Compound, Space group, Functional, Result
RbLiF2, C2/c, PBE, magnetic moment per atom 0.00 μB per atom
rhombohedral Cr5O8, "R-3m, rhombohedral", r²SCAN, V/N 10.3 Å³/atom
PbCdO2, P3121, r²SCAN+rVV10, V/N 17.3 Å³/atom
triclinic IrSi3BP4, "P1, triclinic", PBE, calculated energy band gap 1.60 eV
cubic Co2MnSc, "Fm-3m, cubic", r²SCAN, "maximum local magnetic moment 3.24 Bohr magnetons; volume magnetization μ_0M 0.98 T; absolute DOS spin polarization at E_F 42 %; lowest energy among non-FM spin configurations, referenced to FM 72 meV per magnetic atom"
tetragonal Hg2MgBaO4, "I4/mcm, tetragonal", r²SCAN+rVV10, calculated energy band gap 2.45 eV
triclinic Ni2NaTeO6, "P1, triclinic", r²SCAN+rVV10, "maximum local magnetic moment 1.56 Bohr magnetons; volume magnetization μ_0M 0.00 T; lowest energy among non-FM spin configurations, referenced to FM -30 meV per magnetic atom"
trigonal ordered CaGa1.5Al0.5, "P3m1, trigonal", r²SCAN, V/N 21.3 Å³/atom